Formula; Case; Method; Remark; Bond length d(Rh-H) [Å]; Shortest Rh–Rh bond [Å]; d_max(Rh–Rh) [Å]
Rh(111) (clean surface); "surface Rh atom (bonded to H and 9 Rh; level with the adsorbate-free surface's top heavy atom; one of 2 alike) beside reacted EtSH (split into C2H5S (on Rh) and H (on Rh)), surface coverage 1.01 nm⁻²"; r²SCAN+rVV10; other products may be lower; 1.85; 2.62; 2.74